Simulation summary

With ωB97X-D3(BJ), we obtain for gaseous Me2CO (name: acetone) a Hirshfeld charge on each CH3 group of 0.06 e, a Hirshfeld charge on the C atom that bears no H of 0.13 e and a Hirshfeld charge on the O atom of -0.25 e.
With ωB97X-D3(BJ), we obtain for gaseous HNsBu2 (name: di-sec-butylamine) a Hirshfeld charge on each CH3 group of -0.01 e, a Hirshfeld charge on each CH2 group of 0.00 e, a least positive Hirshfeld charge on one CH group of 0.03 e, a most positive Hirshfeld charge on one CH group of 0.05 e and a Hirshfeld charge on the NH group of -0.09 e.